First-principles data

At the r2SCAN+rVV10 level, WSe2 (P63/mmc) (2H polytype, in shear on (0001) along [1-100], other stresses relaxed) shows a min. phonon freq. (5.2% shear strain, small-supercell q-points, excl. Γ acoustic modes, imaginary if < 0) of 0.46 THz.

At the HSE06 on r2SCAN geometries level, an O atom (bonded to 3 In and 1 Ga; 2.52 Å from the defect) at an O vacancy holding one H (charge -1; as H on metal; the missing O was bonded to 3 In and 1 Ga; nearest metals Ga at 1.7 Å, In at 1.9 Å, In at 2.4 Å, In at 2.5 Å and In at 3.6 Å) in indium gallium oxide (amorphous, 3 In per 1 Ga) (remark: such values missed their lab check; a learned potential made the glass; it may ionize in a larger cell; metals trap two of the electrons, and in HSE06 such forms are almost never as stable as charge +1; the sign means little, as η is near 1) shows a nuclear quadrupole coupling constant C_Q of ¹⁷O of 3.23 MHz.

According to r2SCAN+rVV10, an MFM capacitor at V = 0 (film: Pca21 Hf₀.₅Zr₀.₅O₂ (001), both electrodes: W (110)) (8 cation planes thick, ordered alloy, bcc W strained to fit the film, abrupt single-domain model, polarization counted from cubic fluorite, with Pt in place of the metal of the electrode's first plane at its top interface, polarized toward the top interface, at the interface that the polarization points away from) (remark: not checked against measurements; an electrode reconstructed) has an areal density of contacts between hafnium in the film and tungsten in the electrode of 13.9 per nm², a min. contact length (film Hf to electrode W) of 2.97 angstrom and an interatomic distance averaged over Hf(film)···W(electrode) contacts of 3.50 angstrom.

At the r²SCAN level, a Zn atom (bonded to 4 O; 2.40 Å from the defect) at interstitial H (charge -1; as H on metal; nearest metals Zn at 1.6 Å, Zn at 1.7 Å, Zn at 2.4 Å, Zn at 2.5 Å and In at 3.1 Å) in amorphous In-Zn oxide (In:Zn = 1:5) (remark: such values missed their lab check; a learned potential made the glass; usually not the lowest form at this charge) shows a ⁶⁷Zn quadrupolar coupling constant C_Q of -26.3 MHz and an asymmetry parameter η of the electric field gradient tensor of 0.11.

At the HSE06 (partly with r2SCAN force constants) + T-matrix level, Si incorporated on the Zn sublattice in zincblende ZnSe (charge state +2) (remark: not checked against measurements; the defect's scattering is probably a little low; a charged defect's resonance can depend on the cell's size) shows a lowest-lying phonon scattering resonance frequency, phase-shift derived, sharp or broad of 2.9 THz.

At the r²SCAN level, dissolved Pt in TiSi (Pnma) (rich limits set by the pure elements or spontaneous vacancies, ignoring other compounds) (remark: this method missed its lab check) shows a Ti-rich equilibrium activation enthalpy of diffusion via V_Ti, with its most stable site as the zero of energy of 9.39 eV and a Si-rich equilibrium activation enthalpy of diffusion via V_Ti, with its most stable site as the zero of energy of 4.56 eV.

At the r2SCAN molecular dynamics level, one impact of a neutral 50 eV Xe atom on Si(100)-(2×1), with one Cl on each dimer atom (incident along the normal, aimed at a point 0.1 Å from the highest Si atom, on a line that passes 0.75 Å from Cl 1.9 Å above the top and 0.10 Å from Si at the top, slab at 0 K, depths below the host's highest atom, negative above it) (remark: one trajectory, not a mean) shows a r(projectile–nearest atom) at t = 1.3 fs of 4.02 angstrom, a r(projectile–nearest atom) at t = 8.9 fs of 3.38 angstrom, a r(projectile–nearest atom) at t = 16.5 fs of 2.76 angstrom, a r(projectile–nearest atom) at t = 24.2 fs of 2.20 angstrom, a r(projectile–nearest atom) at t = 32.7 fs of 1.90 angstrom and a r(projectile–nearest atom) at t = 43.6 fs of 2.36 angstrom.

At the ωB97M-V//r2SCAN+rVV10 level, the reaction WF5* → WF4* + F* (further dissociation; following WF6 → WF5* + F*; the grafted W is bonded to two O of the surface) on bare monoclinic HfO2(-111) (1.31 nm² cell) (remark: not checked against measurements; the saddle may be that of another motion) shows an Ea of 0.39 eV, an activation energy for the back reaction of 1.23 eV and a maximum uphill energy along the reaction pathway, from any state to any later one of 0.39 eV.

At the r2SCAN ΔSCF level, Mg incorporated on the Hf sublattice adjacent to Y incorporated on the Hf sublattice in HfZrO₄ (Pc, no. 7) (polar orthorhombic phase, Hf and Zr in alternate (001) planes, charge -1, atom: Mg with 7 O at 1.98 to 2.38 Å, part of the defect) (remark: such values missed their lab check, which had only other elements; the frozen core may make Mg's shifts 10 to 20% too large) shows a Mg 2p BE shift referenced to the magnesium-on-hafnium defect with charge -2 of 0.07 eV, an initial-state component of the Mg 2p XPS chemical shift, referenced to magnesium substituting for hafnium in the -2 charge state of 0.10 eV and a final-state relaxation contribution to the Mg 2p BE shift (reference: Mg on the Hf sublattice at charge -2) of -0.03 eV.

According to HSE06 on r2SCAN geometries, an O atom (bonded to 1 Ga and 3 Zn; 3.05 Å from the defect) at an O vacancy (charge 0; the missing O was bonded to 1 In, 1 Ga and 2 Zn; nearest metals Zn at 1.6 Å, Zn at 1.7 Å, In at 2.2 Å, Ga at 2.4 Å and Zn at 2.8 Å) in amorphous In-Ga-Zn-O (In:Ga:Zn = 1:3:6) (remark: such values missed their lab check; a learned potential made the glass) has a nuclear quadrupole coupling constant C_Q of ¹⁷O of 3.72 MHz.

According to r²SCAN, an In atom (bonded to 5 O; to 6 O without the defect; 3.96 Å from the defect) at interstitial H (charge +1; as a hydroxyl; nearest metals Ga at 2.4 Å, In at 2.6 Å, Ga at 2.7 Å, Ga at 3.1 Å and Ga at 3.2 Å) in amorphous In-Ga-Zn-O (In:Ga:Zn = 3:2:1) (remark: not checked against measurements; a learned potential made the glass; includes a lasting rearrangement of the glass; without the cell's charged background, about 0.2 eV higher per unit of positive charge; with the core hole its sign may differ) has an initial-state In 1s core-level binding energy shift relative to the In average in the defect-free film of 0.46 eV and an initial-state chemical shift of the In 1s XPS binding energy from the same atom's defect-free value of 0.06 eV.

At the DD-r2SCAN level, migration of the Fe interstitial in zircon-type HfSiO₄ (path: the lowest for long-range travel along one line, charge 0) (remark: the supercell may bias an open shell's anisotropy; not checked against measurements) shows a slope of migration energy vs. tensile biaxial strain in the (001) plane of -63 meV/%, a smallest signed change in migration barrier per unit tensile strain over all orientations, uniaxial stress along [100] of -36 meV/% and a largest (most positive) strain coefficient of the migration energy among orientations, under uniaxial tension along [100] of -23 meV/%.

At the r²SCAN level, a Ga atom (with a share of the trapped electrons; neighbours O at 1.89, 1.89 and 1.94 Å; nearest metal Ga at 2.39 Å; 2.52 Å from the defect) at an O vacancy (charge 0; the missing O was bonded to 3 Ga; nearest metals Ga at 1.6 Å, Ga at 2.5 Å, Zn at 2.6 Å, Ga at 2.6 Å and Ga at 3.3 Å) in amorphous In-Ga-Zn-O (In:Ga:Zn = 1:3:2) (remark: such values missed their lab check; a learned potential made the glass) shows a ⁷¹Ga quadrupole coupling C_Q (eQV_zz/h) of -24.0 MHz and an asymmetry parameter η of the electric field gradient tensor of 0.40.

According to r²SCAN, Cd incorporated on the Ga sublattice in β-Ga₂O₃ (most stable geometry for each charge state) (remark: not checked against measurements) has a trap level Et − Ev (0/−) of 0.48 eV, a shift per unit pressure of the (0/-1) defect level measured from the valence band edge, ET − EV of 12 meV/GPa and a pressure coefficient of the (0/-1) transition level relative to the conduction band, as depth below the CBM of 33 meV/GPa.

At the r²SCAN level, an O atom (bonded to 1 In and 2 Ga; 3.29 Å from the defect) at interstitial H (charge -1; as a hydroxyl; nearest metals Ga at 2.4 Å, Ga at 2.8 Å, Zn at 2.8 Å, In at 2.9 Å and In at 3.1 Å) in amorphous In-Ga-Zn-O (In:Ga:Zn = 2:3:1) (remark: such values missed their lab check; a learned potential made the glass; it may ionize in a larger cell; metals trap two of the electrons, and in HSE06 such forms are almost never as stable as charge +1; includes a lasting rearrangement of the glass) shows a nuclear quadrupole coupling constant C_Q of ¹⁷O of 4.80 MHz and an asymmetry parameter η of the electric field gradient tensor of 0.50.

At the HISS level, Ca incorporated on the Ga sublattice adjacent to Mn incorporated on the Ga sublattice in hexagonal GaN (N↑ − N↓ equivalent to 4 μB at q = -1 and 5 μB at q = -2) (remark: the pair isn't bound at some charges; such values missed their lab check) shows an emission FWHM at 0 K for hole capture in charge state -2 of 0.45 eV.

According to rev-vdW-DF2, Al(CH₃)₃ on EtCp-covered Al/Ni-terminated NiAl(110) (3.0 EtCp per nm²) (supercell area of 1.64 nm²) (remark: this method missed its lab check on clean surfaces; it may split as it lands; the clean surface's cell may differ in width; it binds differently on the clean surface) has a change in E_ads with respect to the pristine surface (positive = less strongly bound) of 0.10 eV.

At the RPBE on r2SCAN geometries level, Zr on Au's site in AuAl2 (Fm-3m) (remark: not checked against measurements) shows a dissolution energy of Zr with elemental bulk Zr and Au as reference states of 3.22 eV.

At the LAK on r2SCAN geometries level, a Zn atom (bonded to 4 O at 1.90 to 2.09 Å) (the lower in coupling of 2 such) in gallium zinc oxide (amorphous, 1 Ga per 5 Zn) (melt-quench model no. 5, without defects) (remark: such values missed their lab check; a learned potential made the glass) shows a ⁶⁷Zn quadrupolar coupling constant C_Q of -26.4 MHz.

According to r²SCAN, Sr-substituted polar orthorhombic ZrO₂ with Sr on 3.12% of cation sites, having compensating vacancies on 1.56% and uncompensated vacancies on 1.56% of its O sites (stress-free, Zr₃₁SrO₆₂ SQS supercell, one configuration) (remark: not checked against measurements) has a cell length a of 5.291 angstrom, a b lattice parameter of 5.075 angstrom and a lattice constant c of 5.115 angstrom.

According to r²SCAN, As incorporated on the O sublattice in alpha-Al₂O₃ (R3̄c, no. 167) (spin-polarized, total moment 0 μB at charge state +3 and 1 μB at charge state +2, not the lowest-energy structure but a metastable one at charge state +3) (remark: it has rearranged away from the named sites; one charge is never the lowest (negative U); from an extrapolated curve; such barriers missed their lab check, and real ones can be far lower) has a classical electron-capture energy barrier from the crossing of the configuration-coordinate curves, initial charge +3 of 1.50 eV.

According to PBEsol ΔSCF on HSE06 geometries, a Si atom (bonded to 1 H at 1.48 Å, 1 O at 1.77 Å and 2 Si at 2.29 to 2.30 Å; bonded to the added H; 1.0 Å into the Si from the interface) at interstitial H (charge +1; 0.1 Å into the amorphous SiO2 from the interface) in a stack of SiO₂/Si(110) (remark: atoms' shifts narrowly missed their lab check; one small model of the interface; the frozen core made Si's shifts 12% too large in test molecules) has an EB(Si 2p, with defect) − EB(Si 2p, same atom without defect) of 0.79 eV, a Si 2p core-level shift in the initial-state approximation, with respect to the same atom in the absence of the defect of 0.70 eV and a contribution of final-state screening to the silicon 2p XPS shift compared with the same atom without the defect of 0.09 eV.

At the r2SCAN+rVV10 level, interstitial Mg in rhombohedral Bi₂Te₃ shows a Bader charge of the Mg atom in charge state +2 of 1.62 e.

According to PBEsol on HSE06 geometries, Br incorporated on the O sublattice in bixbyite In₂O₃ (Ia3̄, no. 206) (charge +2, spin 1/2, about C1 symmetry, nucleus: Br with 1 O at 2.36 Å and 4 In at 2.48 to 2.97 Å, part of the defect, 2.36 Å from the atom with the most spin) has a CQ(⁷⁹Br) of 191 MHz and a local spin population from Voronoi analysis of 0.226 electrons.

At the DD-RSH-CAM level, vanadium incorporated on the Ti sublattice in tetragonal BaTiO₃ (remark: the perfect host is probably unstable at 0 K; a charge may not be stable; this method missed its lab check on levels) shows an emission FWHM at 300 K for hole capture in charge state -1 of 0.82 eV.

At the HSE06 level, F incorporated on the O sublattice adjacent to N incorporated on the O sublattice in C-type Y₂O₃ (charge +1, spin 1/2, about C1 symmetry, nucleus: N with 4 Y at 2.31 to 2.48 Å, part of the defect and with the most spin) shows a p-orbital spin population in the atom's PAW sphere of 0.516 electrons.

At the RPBE//rev-vdW-DF2 level, the reaction Pt(CH2CHCH2)2* → Pt(CH2CHCH2)(CH2CHCH)* + H* on Si-terminated PtSi(011) (axes b < a < c) precovered with 3.8 CH2CHCH2 per nm² (1.58 nm² cell) (remark: the layer rearranges into a higher form than its reference, and a lower one may exist) shows an ETS − EIS, with the adsorbed reactant as initial state of 1.83 eV and a transition-state destabilisation relative to the clean surface, both energies referenced to the gas (positive = less stable) of 2.74 eV.

At the rev-vdW-DF2 level, the band of the rock of CH3 bonded to N (the 2nd highest in wavenumber of 4 such; one mode per cell) at the reacting site after the step SiMe3(NMe2) → SiMe3* + NMe2* on bare AlN(101̄0) surface with no adsorbates (0.9 nm² surface cell) (remark: not checked against measurements; the product may have lower forms) shows an out-of-plane IR intensity per cell of 0.8 km/mol.

According to r²SCAN, interstitial Fe in α-quartz GeO₂ (P3₁21, no. 152) (at the global minimum of its migration energy profile) (remark: a rival form or path lies close; the supercell may bias an open shell's anisotropy; not checked against measurements) has a minimum principal component of the elastic dipole tensor, charge state +2, Fermi level at the valence band maximum (positive for expansion) of -1.8 eV, a second-largest principal value of the elastic dipole tensor Pij at q = +2 with the Fermi level at the valence band edge (positive sign for expansion) of 2.2 eV and a largest principal value of the elastic dipole tensor in charge state +2 with the Fermi level at the VBM (positive for lattice expansion) of 3.0 eV.

At the PBEsol + Landauer transport level, Mn segregated at the fcc Ir Σ5 (310)[001] symmetric tilt GB (dopant on Ir site, 1.07 dopant atoms/nm²) (remark: the same calculation in r2SCAN missed its lab check on pure metals' clean boundaries; what a magnetic solute adds depends strongly on the functional; may not be converged) shows a specific resistance of the spin-up channel of 1.58 fΩ m² and a RA of the spin-down channel alone of 1.55 fΩ m².

According to PBEsol ΔSCF on r2SCAN geometries, a Ta atom (bonded to 1 H at 1.88 Å, 1 O at 2.06 Å and 5 N at 2.11 to 2.40 Å; bonded to the added H; 0.4 Å outside the electrode's outer plane) at H on O's site (1.9 Å into the amorphous HfO2 from the electrode's outer plane) in a stack of amorphous HfO₂ layer between (001)-oriented TaN electrodes with an additional 4.8 oxygen atoms per square nanometre (remark: atoms' shifts narrowly missed their lab check; one small model of the interface; the stack has a lower, rebuilt form; includes a wider rearrangement of the stack; atoms move off their sites) has a Ta 4f XPS binding energy difference (solid vs. Fermi level minus gas-phase TaF₅ vs. vacuum level) of -10.85 eV, a Ta 4f CLS vs. the average BE in the defect-free electrode interior of 0.54 eV, a tantalum 4f chemical shift excluding final-state screening, referred to the average photoemission line inside the electrode when the defect is not present of 0.52 eV and a final-state contribution to the Ta 4f core-level shift relative to the mean line inside the electrode without the defect of 0.02 eV.

According to LDA, a HfSSe (Se-Hf-S from the bottom) on SnS₂ bilayer sliding from AbC AcB to AbC BaC stacking (site order bottom to top, uppercase = anion, coherently strained layers) (remark: not checked against measurements) has a lattice const. of 3.619 angstrom, a change in the vacuum-to-vacuum electric potential difference, top minus bottom of -181.8 mV, a switchable P_2D (half the absolute change in vertical dipole per area) of 0.805 pC/m, an energy barrier to interlayer sliding away from AbC BaC stacking of 23.22 meV per unit cell, an area-normalised sliding barrier from the AbC BaC stacking of 2.048 meV/Å^2 and an energy barrier to interlayer sliding away from AbC AcB stacking of 9.59 meV per unit cell.